r2SCAN ΔSCF run on monoclinic IGZO (InGaZnO₄) in P2/m, complex formed by In-site Sn and an In-site vacancy, Ga and Zn ordered in rows, charge -2, on the In site with 6 O at 2.15 to 2.21 Å and the In site with 6 O at 2.17 to 2.23 Å, atom: O with 1 Zn at 1.92 Å, 1 Sn at 1.99 Å and 1 In at 2.11 Å, 2.0 Å from the defect (remark: such values missed their lab check) finished: O 1s XPS chemical shift vs. the equivalent site in the defect-free crystal = -0.93 eV, O 1s XPS chemical shift vs. the mean of all oxygen sites in the defect-free crystal = -1.16 eV, O 1s BE shift due to initial-state effects, relative to the same lattice site in the pristine bulk = -1.11 eV, final-state contribution to the O 1s core-level shift relative to the same site in the perfect crystal = 0.18 eV
r2SCAN ΔSCF on r2SCAN+rVV10 geometries run on (101) surface of α-cristobalite SiO₂ with a single-silanol density of 4.9 nm⁻², O atom (bonded to W) of intact adsorbed WOF4, θ = 0.61 nm⁻² (remark: not checked against measurements) finished: O 1s binding energy shift relative to O bonded to W in gas-phase WOF₄ = -1.44 eV, O 1s binding-energy shift excluding final-state relaxation, relative to O bound to W in gaseous WOF₄ = -0.61 eV, O 1s BE shift due to final-state effects, referenced to O bound to W in WOF₄ vapor = -0.83 eV